First-principles data

Crystal  Symmetry  System  Theory  Remark  Result
corundum-type V2O3  R-3c  Pb substituting for V, 1 in 16  r²SCAN  doubtful: two programs disagree under PBEsol  net spin magnetic moment per cell 29 μ_B
Mg3CdZn2O6  P-4m2  Cu substituting for Mg (site 2 of 2), 1 in 12  r²SCAN+rVV10  -  net spin magnetic moment per cell 1 μ_B; largest on-site spin moment 0.678 μ_B
cubic calcium metasilicate perovskite  Pm-3m, cubic  vanadium-on-silicon substitution, substitution level 1/8  HLE16  -  net spin magnetic moment per cell 1 μ_B; largest on-site spin moment 1.260 μ_B
MgCdSTe  Pmm2  Sb substituting for Te, 1 in 8  r²SCAN+D4  -  net spin magnetic moment per cell 1 μ_B; largest on-site spin moment 0.297 μ_B
Ag3PSe4  Pmn2_1, orthorhombic  iron-on-silver substitution (site 2 of 2), substitution level 1/12  r²SCAN  -  net spin magnetic moment per cell 3 μ_B; largest on-site spin moment 3.000 μ_B
Ba5Nb4O15  P-3m1  Zr substituting for Nb (3-fold site), 1 in 4  LDA  -  net spin magnetic moment per cell 1 μ_B; largest on-site spin moment 0.292 μ_B
AlGa5N4P2  R3, rhombohedral  iron-on-gallium substitution (next to 4 N), substitution level 1/10  r²SCAN+rVV10  -  net spin magnetic moment per cell 5 μ_B; largest on-site spin moment 3.865 μ_B
Ge2SiN4  I41/amd  Ga substituting for Ge, 1 in 8  LDA  doubtful  net spin magnetic moment per cell 0.000 μ_B; largest on-site spin moment 0.000 μ_B
F6HfMn  R-3, rhombohedral  tantalum-on-hafnium substitution, substitution level 1/4  GGA-PBEsol  doubtful: the cells may be in different spin or electronic states, so their differences needn't come from the stated change  net spin magnetic moment per cell 19 μ_B
MoS2Se6W3  P-6m2, hexagonal  arsenic-on-sulfur substitution, substitution level 1/6  rVV10  doubtful  net spin magnetic moment per cell 0.189 μ_B; largest on-site spin moment 0.035 μ_B
Cd2O6SiSn  R3, rhombohedral  neutral antisite cadmium on the tin sublattice, 40-atom simulation cell  r²SCAN  -  net spin magnetic moment per cell 2 μ_B; largest on-site spin moment 0.238 μ_B
N2ScY  Pmmm, orthorhombic  neutral vacancy on the scandium sublattice (site 2 of 2), 24-atom simulation cell  r²SCAN+SOC  doubtful: the moment doesn't fit the electron count, so bands are partly filled on this k-mesh  net spin magnetic moment per cell 2.728 μ_B; largest on-site spin moment 0.339 μ_B; largest single-atom μ_orb (magnitude) 0.001 μ_B
AtBa2FO  C2/m, monoclinic  neutral vacancy on the fluorine sublattice, 30-atom simulation cell  HLE17  -  net spin magnetic moment per cell 1.013 μ_B; largest on-site spin moment 0.036 μ_B
La2O6SnSr  P2_1/c, monoclinic  indium-on-tin substitution, substitution level 1/4  BLYP  -  net spin magnetic moment per cell 1 μ_B; largest on-site spin moment 0.132 μ_B
AlAs4Ga2In  Pmm2, orthorhombic  neutral vacancy on the gallium sublattice (site 1 of 2), 32-atom simulation cell  r²SCAN  doubtful  net spin magnetic moment per cell 0.000 μ_B; largest on-site spin moment 0.000 μ_B
HgAl2S4  I-4  Cd substituting for Al (site 1 of 2), 1 in 10  LDA  -  net spin magnetic moment per cell 0.957 μ_B; largest on-site spin moment 0.121 μ_B
CFeY2Zn  P4/mmm, tetragonal  neutral antisite yttrium on the zinc sublattice, 30-atom simulation cell  LDA  doubtful  net spin magnetic moment per cell 0.003 μ_B
Ba2WO5  Pnma  Pt substituting for W, 1 in 4  r²SCAN  -  net spin magnetic moment per cell 2 μ_B; largest on-site spin moment 0.648 μ_B
scheelite-type scandium vanadate  -  zinc-on-vanadium substitution, substitution level 1/4  r²SCAN+rVV10  -  net spin magnetic moment per cell 3 μ_B; largest on-site spin moment 0.712 μ_B
SSeSi  C2/m, monoclinic  boron-on-silicon substitution, substitution level 1/12  rVV10  -  net spin magnetic moment per cell 0.959 μ_B; largest on-site spin moment 0.123 μ_B
Cd2Mg2Se3Te  C2, monoclinic  antimony-on-selenium substitution (site 2 of 2), substitution level 1/12  PBEsol+D3(BJ)  doubtful  net spin magnetic moment per cell 0.328 μ_B; largest on-site spin moment 0.160 μ_B
Br4CdMn  R-3m, rhombohedral  neutral vacancy on the cadmium sublattice, 24-atom simulation cell  LDA  doubtful: the moment doesn't fit the electron count, so bands are partly filled on this k-mesh  net spin magnetic moment per cell 19.44 μ_B; largest on-site spin moment 4.271 μ_B
lanthanum ferrite (LaFeO3)  Imma, orthorhombic  neutral antisite iron on the lanthanum sublattice, 40-atom simulation cell  HSE12  -  net spin magnetic moment per cell 45 μ_B; largest on-site spin moment 4.230 μ_B
tungsten trioxide (WO3)  P-42_1m, tetragonal  ruthenium-on-tungsten substitution, substitution level 1/8  WC  doubtful  net spin magnetic moment per cell 0.445 μ_B; largest on-site spin moment 0.223 μ_B
GeMoO5Sr  C2/c, monoclinic  neutral vacancy on the oxygen sublattice (site 1 of 3), 32-atom simulation cell  r²SCAN+D3(BJ)  -  net spin magnetic moment per cell 10 μ_B; largest on-site spin moment 1.701 μ_B
orthorhombic CuGeO3  Pmma  As substituting for O (3-fold site), 1 in 18  rVV10  not the ground state  net spin magnetic moment per cell 3 μ_B; largest on-site spin moment 0.594 μ_B
RaMnTeO6  P312  neutral Xe interstitial, 27-atom cell  mBEEF  -  net spin magnetic moment per cell 9 μ_B; largest on-site spin moment 2.782 μ_B
Br6Cu2Sn  -  neutral vacancy on the bromine sublattice in a sheet, 36-atom simulation cell  GGA-PBEsol  doubtful  net spin magnetic moment per cell 0.500 μ_B; largest on-site spin moment 0.084 μ_B
Mg2MnO6Pb  R3, rhombohedral  indium-on-magnesium substitution (site 1 of 2), substitution level 1/8  HSE06  doubtful  net spin magnetic moment per cell 13 μ_B
delafossite CuO2Y  R-3m, rhombohedral  antimony-on-copper substitution, substitution level 1/7  GGA-PBEsol  -  net spin magnetic moment per cell 2 μ_B
KMgSiTe4Tl  I222, orthorhombic  phosphorus-on-tellurium substitution, substitution level 1/16  vdW-DF-C09  -  net spin magnetic moment per cell 1 μ_B; largest on-site spin moment 0.618 μ_B
CrO5P  -  nitrogen-on-phosphorus substitution in a sheet, substitution level 1/4  GGA-PBEsol  -  net spin magnetic moment per cell 4 μ_B; largest on-site spin moment 0.775 μ_B